crystal & symmetry & case & method & remark & result \\
\hline
amorphous In-Ga-Zn oxide (In:Ga:Zn = 1:3:6) & - & O vacancy (charge +1; the missing O was bonded to 4 Zn; nearest metals Zn at 1.9 Å, Zn at 2.0 Å, Zn at 2.8 Å, Zn at 2.9 Å and Zn at 3.2 Å) & HSE06 on r2SCAN geometries & not checked against measurements; a learned potential made the glass; this form is never the stable one in HSE06 & rms width of the whole ESR spectrum from In, Ga and H hyperfine coupling 3.1 mT; rms width of the whole ESR spectrum from In, Ga and H hyperfine coupling with the dominant nucleus omitted 2.5 mT; normalized participation ratio of the spin density (~150-atom cell) 0.043 \\
a single W adatom on one layer of pseudomorphic Pd on Ru(0001) & - & - & PBEsol & the same calculation in r2SCAN+rVV10 missed its lab check on metal adatoms; functionals disagree on its spin; the added element's arrangement is assumed & atomic adsorption energy with respect to the isolated atom (negative means binding) -4.809 eV \\
P solute at the Σ9 (221)[1-10] STGB in fcc Ir & - & interstitial, 1.13 solute atoms/nm² & PBEsol with spin–orbit coupling + Landauer transport & the same calculation in r2SCAN missed its lab check on pure metals' clean boundaries; may not be converged & impurity-induced excess boundary resistance (resistance × area) 0.022 fΩ m²; RA product 0.693 fΩ m²; R̄ 56.5 %; Landauer G/A 0.8150 ×10¹⁵ S/m² \\
amorphous In-Ga oxide (In:Ga = 1:1) & - & O atom (of a hydroxyl; neighbours Ga at 2.04 Å (which has 5 O), In at 2.09 Å (6 O); H at 0.982 Å; 0.98 Å from the defect) at interstitial H (charge +1; as a hydroxyl; nearest metals In at 2.7 Å, Ga at 2.7 Å, In at 2.7 Å, Ga at 2.8 Å and In at 2.9 Å) & r2SCAN ΔSCF & a learned potential made the glass; includes a lasting rearrangement of the glass; without the cell's charged background, about 0.2 eV higher per unit of positive charge & O 1s core-level binding energy shift relative to the O average in the defect-free film 0.53 eV \\
hydroxyl-terminated beta-Ga$_2$O$_3$(010) with 5.8 terminal and 5.8 bridged OH per nm² & - & band of the Ga-O stretch of OH bonded to Ga (the 3rd highest in wavenumber of 3 such; 2 modes per cell), 1.4 nm² surface cell & rev-vdW-DF2 & not checked against measurements & infrared band strength per cell for out-of-plane polarisation 5.4 km/mol \\
bare TiN(100) & - & inhibitor layer of 1-octanethiol (bound by OctSH → C8H17S* + ½ H2), 1.78 nm² cell & RPBE//r2SCAN+rVV10 & r2SCAN+rVV10 missed its lab check on layers' densities and losses & incremental reaction energy per molecule from 0 to 0.6 molecules per nm² 0.05 eV; incremental reaction energy per molecule from 0.6 to 1.1 molecules per nm² 0.29 eV; incremental reaction energy per molecule from 1.1 to 1.7 molecules per nm² 1.08 eV; incremental reaction energy per molecule from 1.7 to 2.2 molecules per nm² -0.41 eV; incremental reaction energy per molecule from 2.2 to 3.4 molecules per nm² -0.29 eV; incremental reaction energy per molecule from 3.4 to 3.9 molecules per nm² 0.36 eV \\
GaInO$_4$Zn & R3m, rhombohedral & B replacing In, ordered structure, neutral defect, B relaxed off-site, resembling an interstitial–vacancy pair, defect concentration 1×10²⁰ cm⁻³ & PBEsol (partly with r2SCAN force constants) + T-matrix and Boltzmann transport & the same calculation in r2SCAN missed its lab check; the real, disordered material conducts heat much less well & average phonon-defect scattering rate at 0.5 THz due to the mass difference only 0.013 ns⁻¹; average phonon-defect scattering rate at 1 THz due to the mass difference only 0.19 ns⁻¹; average phonon-defect scattering rate at 1.5 THz due to the mass difference only 0.96 ns⁻¹; average phonon-defect scattering rate at 2 THz due to the mass difference only 1.9 ns⁻¹; average phonon-defect scattering rate at 3 THz due to the mass difference only 11 ns⁻¹; average phonon-defect scattering rate at 4 THz due to the mass difference only 30 ns⁻¹ \\
SiH$_3$I adsorbed on the Si-terminated TaSi$_2$(10-12) surface & - & - & rev-vdW-DF2 & - & shortest I-Ta distance (adsorbate I, surface Ta) 3.12 Å; intramolecular Si–H bond length of the adsorbed species 1.49 Å; intramolecular Si–I bond length of the adsorbed species 2.51 Å \\
α-AlF$_3$(01-12) decorated with a single added AlF$_3$ unit & - & reaction Al(C2H5)2* + F* + Zn(C2H5)2(g) → Al(C2H5)3* + ZnF(C2H5)(g) at the added Al atom (originally bonded to 5 F), 1.92 nm² supercell & HSE06-D3(BJ)//r2SCAN+rVV10 & not checked against measurements; a state may be metastable & ΔE$_{uptake}$ of the ligand 1.61 eV \\
N vacancy near the interface of Si$_3$N$_4$ deposited on the polar faces of Al$_{0.25}$Ga$_{0.75}$N & - & N-face (000-1) Al$_{0.25}$Ga$_{0.75}$N/a-Si$_3$N$_4$ interface 2, site 2.3 Å into the Si$_3$N$_4$, bonded to 3 Si & HSE06 & one site in one model; the defect moves or rebonds away from this site & total spin moment in charge state +2 1 μB; nearest Si–Si spacing across the vacancy for q = +2 3.16 Å; peak single-atom spin from Hirshfeld population analysis, on Si, in the +2 charge state 0.52 μB \\
the gas-phase reaction SeBr → Se + Br & - & - & a collision-limit estimate on ωB97M-V//PBE0-D3(BJ) & not checked against measurements & log10 of the upper limit to the high-pressure-limit rate constant (s⁻¹) at 200 °C -9.0; log10 of the upper limit to the high-pressure-limit rate constant (s⁻¹) at 300 °C -4.8; log10 of the upper limit to the high-pressure-limit rate constant (s⁻¹) at 400 °C -1.9 \\
sinoite (N$_2$OSi$_2$) & - & O vacancy complexed with a H interstitial defect, charge -2, spin 1/2, about C1 symmetry, nucleus: N with 3 Si at 1.68 to 1.89 Å, 1.89 Å from the atom with the most spin & HSE06 & - & principal component of A(¹⁴N) with the smallest absolute value 23.3 MHz; intermediate-magnitude principal value of the ¹⁴N hyperfine tensor 23.4 MHz; principal ¹⁴N hyperfine coupling constant of largest magnitude 28.9 MHz; core spin-polarisation contribution to the ¹⁴N Fermi contact term -1.32 MHz \\
substitutional Y on the Mo site in freestanding 2H-MoSe$_2$ monolayer & - & - & r2SCAN+rVV10 with spin–orbit coupling & its spin or shape changed in this method; such values missed their lab check & charge-state transition level (0/-) referenced to the VBM 0.64 eV; charge-state transition level (0/-) under the CBM 0.82 eV; (0/-1) transition level referenced to vacuum -4.84 eV; charge-state transition level (-/2-) referenced to the VBM 1.48 eV; charge-state transition level (-/2-) under the CBM -0.02 eV; (-1/-2) transition level referenced to vacuum -4.00 eV \\
non-crystalline In-Ga oxide of metal composition In:Ga = 3:1 & - & O atom (bonded to 2 In and 1 Ga at 1.84 to 2.10 Å), sample 2, generated by quenching, no defect introduced & LAK on r2SCAN geometries & such values missed their lab check; a learned potential made the glass & ¹⁷O quadrupole coupling C_Q (eQV_zz/h) 4.86 MHz \\
wurtzite Al$_{0.67}$Sc$_{0.33}$N co-doped with Hf on 2.08% of cation sites and C on 2.08% of anion sites & - & σ = 0, monodomain, single SQS configuration, Al$_{31}$Sc$_{16}$HfCN$_{47}$ & HSE06 & not checked against measurements & stiffness coefficient C11 311 GPa; stiffness coefficient C12 153 GPa; stiffness coefficient C13 134 GPa; stiffness coefficient C33 195 GPa; stiffness coefficient C44 109 GPa \\
Al$_2$Cu & I4/mcm, tetragonal & migration of the Al vacancy, self-diffusion, chemical potentials bounded by the elemental phases or spontaneous vacancy formation, competing compounds not considered & RPBE on r2SCAN geometries & the same calculation in r2SCAN missed its lab check; diffusion in real samples may be far faster & E$_a$ for diffusion, equilibrium c$_v$, Cu-rich 1.61 eV; E$_a$ for diffusion, equilibrium c$_v$, Al-rich 1.83 eV \\
Sc adatom on Al-terminated L12 Al3Sc(110) & - & unreconstructed, termination with the lowest surface energy & RPBE + transition-state theory with r2SCAN vibrations & the same calculation in r2SCAN missed its lab check on pure metals' adatoms; its lowest form is Sc on Al's site plus Al adatom; uses lower magnetic states in which it wasn't relaxed & lg D$_{defect}$ (D in cm²/s, 300 °C, along [001]) -9.2; log10 [δ_sD_s (cm³/s)] along [001], 100 °C, stoichiometric compound -29.3; log10 [δ_sD_s (cm³/s)] along [001], 300 °C, stoichiometric compound -22.0; log10 [δ_sD_s (cm³/s)] along [001], 400 °C, stoichiometric compound -20.0 \\
α-Al$_2$O$_3$ & R-3c, rhombohedral & C replacing Al, charge -1, atom: Al with 6 O at 1.87 to 2.18 Å and 1 C at 2.10 Å, 2.1 Å from the defect & PBEsol ΔSCF on r2SCAN geometries & such values missed their lab check, which had only other elements & Al 2p core-level shift relative to the perfect crystal -0.45 eV \\
hexagonal MoSi$_2$(10-11) surface (Si-terminated) containing one Hf-on-Mo point defect at a depth of 1.2 Å & - & - & rev-vdW-DF2 & - & height of the hafnium atom over the uppermost atoms of the pristine surface -0.91 Å; Hf displacement from the ideal lattice site 0.30 Å; d$_{min}$(Hf–Si) 2.64 Å; Hf Bader charge 1.29 e; largest shift in a host atom's position 0.23 Å \\
wurtzite Al$_{0.83}$Sc$_{0.17}$N alloyed with La at 2.08% of the cation sites & - & fully relaxed Al$_{39}$Sc$_8$LaN$_{48}$ supercell, one special quasi-random structure & r2SCAN+rVV10 & - & piezoelectrically stiffened longitudinal sound velocity along the c axis 9.60 km s⁻¹ \\
(NH$_2$ + H)/Si(100)-(2×1) (one pair per dimer, all NH$_2$ on one side of the row) & - & Si atom (bonded to 2 H and 2 Cl, and to N of the surface) of intact adsorbed SiH2Cl2, surface coverage 0.85 nm⁻² & HSE06 ΔSCF on r2SCAN+rVV10 geometries & not checked against measurements; at best metastable, as a reacted form is lower & E$_B$(Si 2p3/2) − E$_B$(Si 2p3/2, Si bonded to 2 H and 2 Cl in SiH$_2$Cl$_2$ gas) -2.79 eV \\
α-quartz SiO$_2$(0001) surface with a geminal silanol density of 9.7 nm⁻² & - & ordered monolayer of the silanetriol C11H26O3Si (O-H* + R-Si(OH)3 → O-Si(OH)2R* + H2O, R = undecyl), Γ = 4.87 molecules nm⁻², 1/cell & BEEF-vdW on rev-vdW-DF2 geometries & not checked against measurements; the silanes aren't cross-linked; includes a rearrangement of the surface & energy change per molecule on reaction of the gas with the uncoated surface (negative if energy is released) -0.64 eV \\
pristine Mo(110) & - & inhibitor layer of tris(dimethylamino)(methyl)silane (bound by SiMe(NMe2)3 → SiC5H15N2* + C2H6N*), surface cell area 1.54 nm² & rev-vdW-DF2//r2SCAN+rVV10 & r2SCAN+rVV10 missed its lab check on layers' densities and losses & saturation density of molecules, until sites are exhausted or further molecules bind over 1.7 eV more weakly than the first 1.3 molecules per nm² \\
clean (-111)-oriented monoclinic ZrO$_2$ surface & - & C atom (in C2H6N; bonded to 3 H and N; 1.5 Å above the adsorbate-free surface's top heavy atom) of the adsorbed product of the step SiMe3(NMe2) → SiMe3* + NMe2*, surface coverage 0.75 nm⁻² & r2SCAN+rVV10 & the product may have lower forms & length of the shortest carbon–hydrogen bond 1.08 Å; max. C-H bond distance 1.10 Å; bond distance R(C–N) 1.47 Å \\
gas-phase reaction RhCl(PF3)2 → Rh(PF3)2 + Cl & - & - & ωB97M(2)//PBE0-D3(BJ) & not checked against measurements & reaction enthalpy Δ$_r$H at T = 298 K 370.7 kJ mol⁻¹ \\
solid Ba(C13H25N2)2 (C13H25N2 has SMILES CC(=CC(C)=NC(C)(C)C)[N-]C(C)(C)C) & - & molecular crystal in the P21/c structure, primitive cell of 4 formula units & rev-vdW-DF2 & this method missed its lab check on differences between like compounds; this functional's sublimation energies depend on the pseudopotentials & static sublimation energy without vibrational contributions 154.8 kJ mol⁻¹; enthalpy of sublimation at 298 K, estimated as the static sublimation energy minus 2RT 149.9 kJ mol⁻¹; static sublimation energy without molecular relaxation 163.9 kJ mol⁻¹; ΔE$_{relax}$ (isolated molecule, crystal geometry → optimized geometry) -9.0 kJ mol⁻¹ \\
c-Ge (Fd-3m) at a substitutional P doping level of 3.4×10²⁰ cm⁻³ (atomic fraction 0.781%) & - & non-SOC calculation, ordered array of neutral impurities, host at its undoped r2SCAN lattice constants, conduction band edge defined at L & LAK on r2SCAN geometries & not checked against measurements & calculated host bandgap before doping 0.754 eV \\
Al (fcc) GB Σ9 (11 11 -1)/(-1-11) (asymmetric tilt about [1-10]) & - & - & PBEsol + Landauer transport & the same calculation in r2SCAN missed its lab check & RA product 0.374 fΩ m²; average reflection probability R for electrons incident from the (11 11 -1) grain 35.0 %; average reflection probability R for electrons incident from the (-1-11) grain 35.7 %; Landauer G/A 0.9452 ×10¹⁵ S/m² \\
zinc and titanium co-doped AlN, hexagonal BN-like polymorph with planarity enforced, 8.33% and 8.33% of cation sites respectively & - & fully relaxed Al$_{40}$Zn$_4$Ti$_4$N$_{48}$ supercell, one special quasi-random structure & HSE06 on r2SCAN+rVV10 geometries & this method missed its lab check & calculated E$_g$ (counting any defect levels) 2.57 eV \\
[Ni(H$_2$O)$_6$]²⁺ + C$_4$H$_{13}$N$_3$ = [Ni(C$_4$H$_{13}$N$_3$)(H$_2$O)$_3$]²⁺ + 3 H$_2$O (aqueous) & - & ligand, in any protonation state: diethylenetriamine & LC-ωPBE-D3(BJ)/SMD//B3LYP-D4 with no outer waters & the same calculation in ωB97M-V/SMD missed its lab check; the method's mean absolute error on like measurements is 8.8 log units & log stability constant (log₁₀ K) at 25 °C 25.6 \\
gas-phase reaction AuMe(PF3) → AuMe + PF3 & - & - & ωB97M(2)//PBE0-D3(BJ) & this method missed its lab check & bond dissociation energy at 298 K (as an enthalpy) 145.6 kJ mol⁻¹ \\
LaPt$_2$Si$_2$ & P4/nmm, tetragonal & r2SCAN lattice parameters and atomic positions & r2SCAN + Boltzmann transport with a constant mean free path & this method missed its lab check; the mean Hall coefficient's sign depends on the scattering that is assumed; so anisotropic that a polycrystal's value can lie far from the mean & ordinary R$_H$ (B ∥ a, B → 0, 295 K) -1.82 ×10⁻¹⁰ m³/C; 295 K low-field ordinary Hall coefficient (B along c, electrons negative, holes positive) 0.814 ×10⁻¹⁰ m³/C; ordinary R$_H$ at 295 K (low-field limit, directional average, negative if electron-like) -0.940 ×10⁻¹⁰ m³/C \\